amorphous 3:1:2 indium-gallium-zinc oxide, Ga atom (bonded to 4 O at 1.83 to 1.89 Å), defect-free, quenched sample 6 by HSE06 on r²SCAN geometries (remark: such values missed their lab check; a learned potential made the glass) → ⁷¹Ga quadrupole coupling C_Q (eQV_zz/h) 19.0 MHz
amorphous In-Ga-Zn oxide (In:Ga:Zn = 1:3:2), Ga atom (bonded to 4 O; 3.49 Å from the defect) at an O vacancy (charge 0; the missing O was bonded to 1 In, 1 Ga and 2 Zn; nearest metals Ga at 1.4 Å, Zn at 1.4 Å, In at 2.5 Å, Zn at 2.7 Å and Zn at 3.4 Å) by LAK on r²SCAN geometries (remark: such values missed their lab check; a learned potential made the glass) → ⁷¹Ga quadrupole coupling C_Q (eQV_zz/h) -12.4 MHz
low-density a-InGaZnO4 (ρ = 5.24 g/cm³), Ga atom (bonded to 4 O; 2.70 Å from the defect) at an O vacancy holding one H (charge -1; as H on metal; the missing O was bonded to 2 In and 1 Ga; nearest metals In at 1.6 Å, In at 2.0 Å, In at 2.9 Å, In at 3.5 Å and Ga at 3.5 Å) by r²SCAN (remark: such values missed their lab check; a learned potential made the glass; metals trap two of the electrons, and in HSE06 such forms are almost never as stable as charge +1) → ⁷¹Ga quadrupole coupling C_Q (eQV_zz/h) 8.9 MHz, asymmetry ηQ of the quadrupole coupling tensor 0.22
indium gallium oxide (amorphous, 1 In per 1 Ga), Ga atom (bonded to 4 O at 1.80 to 1.86 Å), defect-free, quenched sample 1 by r²SCAN (remark: such values missed their lab check; a learned potential made the glass) → ⁷¹Ga quadrupole coupling C_Q (eQV_zz/h) -21.3 MHz, asymmetry ηQ of the quadrupole coupling tensor 0.53
amorphous 5:1:6 indium-gallium-zinc oxide, Ga atom (neighbours O at 1.81, 1.87, 1.93 and 1.98 Å; H at 1.83 Å; nearest metal In at 3.01 Å; 1.83 Å from the defect) at an O vacancy holding one H (charge +1; as H on metal; the missing O was bonded to 1 In, 1 Ga and 2 Zn; nearest metals Ga at 1.8 Å, Zn at 2.0 Å, In at 2.1 Å, Zn at 2.7 Å and Zn at 3.0 Å) by LAK on r²SCAN geometries (remark: such values missed their lab check; a learned potential made the glass) → ⁷¹Ga quadrupole coupling C_Q (eQV_zz/h) 15.4 MHz, asymmetry ηQ of the quadrupole coupling tensor 0.77
amorphous 2:2:1 indium-gallium-zinc oxide, Ga atom (bonded to 4 O at 1.82 to 1.88 Å) (the lower in coupling of 2 such), defect-free, quenched sample 8 by r²SCAN (remark: such values missed their lab check; a learned potential made the glass) → ⁷¹Ga quadrupole coupling C_Q (eQV_zz/h) 14.2 MHz, asymmetry ηQ of the quadrupole coupling tensor 0.34
indium gallium oxide (amorphous, 1 In per 5 Ga), Ga atom (bonded to 5 O at 1.88 to 1.98 Å), defect-free, quenched sample 1 by r²SCAN (remark: such values missed their lab check; a learned potential made the glass) → ⁷¹Ga quadrupole coupling C_Q (eQV_zz/h) -16.4 MHz, asymmetry ηQ of the quadrupole coupling tensor 0.64
amorphous form of Ga2O3, Ga atom (bonded to 5 O at 1.85 to 2.24 Å), defect-free, quenched sample 4 by LAK on r²SCAN geometries (remark: such values missed their lab check; a learned potential made the glass) → ⁷¹Ga quadrupole coupling C_Q (eQV_zz/h) 14.4 MHz